| Crystal | Space group | Functional | Mean electron effective mass [m_e] |
|---|---|---|---|
| monoclinic BiNa2O4Sb | #5 | DFT (PBEsol) | 0.38 |